DFT results

Q: What does vdW-DF3-opt1 give for Nb3Si2 (space group #127) (under 15 GPa pressure) (remark: doubtful: the average over energy may be far from the value at the Fermi level itself, and can even change the other way)?
A: The density of electronic states g(E) within roughly 0.2 eV on either side of the Fermi level is 0.679 states/eV per atom.

Task: estimate the r2SCAN+D3(BJ) result for HfPtO4 (space group I41md).
Answer: volume 11.7 Å^3/atom

Task: estimate the hybrid DFT (HSE06) result for TaNbN2 (space group Pmma).
Answer: density of electronic states g(E) within roughly 0.2 eV on either side of the Fermi level 0.122 states/eV per atom

Task: estimate the DFT (PBEsol) result for Li8Cu (space group I4/mmm) (+1% biaxial strain in the (100) plane).
Answer: volume 17.6 Å^3/atom

Q: What does DFT (r2SCAN) give for Sn3Si3C8 (space group #160) (under 1.5 GPa pressure)?
A: The unit cell dimension a is 3.246 Å, the cell parameter along the c axis is 55.78 Å, the crystallographic density Dx is 5.251 g/cm³, the avg. NN distance rNN is 1.893 Å, the minimum distance from C to its nearest neighbors is 1.582 Å and the longest C–neighbour distance in the first coordination sphere is 2.199 Å.

Q: What does DFT (r2SCAN) give for LaRuPtSi2 (space group P4/nmm)?
A: The crystallographic density Dx is 9.116 g/cm³, the avg. NN distance rNN is 2.592 Å, the unit cell dimension a is 4.293 Å, the cell parameter along the c axis is 9.709 Å and the average Ru-site bond length (4 nearest neighbors) is 2.409 Å.

Task: estimate the PET-MAD-S 1.6 (machine-learned potential) result for NaSrRhF6 (space group #149).
Answer: lowest optical phonon frequency at Γ (imaginary shown as negative) 50.28 cm-1

Task: estimate the DFT (PBEsol) result for HfZr3O8 (space group P422).
Answer: E_onset (α = 10 μm⁻¹) 4.506 eV, power reflection coefficient at 589 nm 16.81 %, refractive index at a wavelength of 589 nm 2.390, absorption index k at 589 nm 0.000, refractive index at a wavelength of 193 nm 2.666 and absorption index k at 193 nm 0.881